Simulation summary

Compound & Space group & Case & Method & Result \\
\hline
CaBi$_{2}$ZrO$_{6}$ & No. 146 & - & QSGW & calculated bandgap 5.14 eV \\
C$_{16}$Cl$_{8}$N$_{2}$ & No. 2 & - & PET-OMat-S+D3(BJ) (machine-learned potential) & bulk modulus 12 GPa \\
HfSn$_{2}$S$_{6}$ & - & 2D form, +1.2% biaxial strain in its plane & SCAN & E$_{vac}$ − E$_{CBM}$ 5.68 eV \\
BaPd$_{2}$ & No. 191 & - & PBEsol & bulk modulus 64 GPa \\
AgCuPdSn & No. 47 & - & SG4 & calculated bandgap 0.00 eV \\
Y$_{2}$Zr$_{2}$Se$_{7}$ & No. 12 & - & HSE06 & calculated lowest direct band-gap energy E$_{dir}$ 1.926 eV \\
Ga3AlPAs3 & Pmm2 & +3% uniaxial strain along [100], other dimensions held & PET-OMat-S (machine-learned potential) & strain energy 7.793 meV atom⁻¹; stress along the uniaxial loading direction (positive for tension) 3.515 GPa \\
Hf$_{4}$AlC$_{3}$ & No. 194 & +0.5% biaxial strain in the (11-20) plane & MS-PBEl & near-Fermi-level density of states (DOS, window half-width ≈ 0.4 eV) 0.216 states/eV per atom \\
SrBi2TiO6 & R3 & - & TPSS & calculated lowest direct band-gap energy E$_{dir}$ 3.120 eV \\
V$_{5}$Mo$_{4}$ & No. 164 & - & PET-OMat-S (machine-learned potential) & lowest ω$_{opt}$(Γ) (< 0 if imaginary) 132.0 1/cm \\
Na2SrBe2F8 & R-3m & +2.4% shear strain between [11-20] and [1-100] & DD-PBE0 & calculated bandgap 13.05 eV \\
Hf2Ti2S5Se3 & Pm & - & LDA & near-Fermi-level density of states (DOS, window half-width ≈ 0.4 eV) 0.223 states/eV per atom \\